Computed values

Q: What does DD-PBE0 on HSE06 geometries give for Ru_Ga in wurtzite GaN (charge 0, spin 1/2, about Cs symmetry, nucleus: Ru with 4 N at 2.00 to 2.04 Å, part of the defect and with the most spin) (remark: transition-metal guests' couplings missed their lab check; the orbital term is left out, and may be large)?
A: The isotropic ¹⁰¹Ru hyperfine coupling a is 54.4 MHz and the axial ¹⁰¹Ru hyperfine coupling b (A∥ = a + 2b) is 29.5 MHz.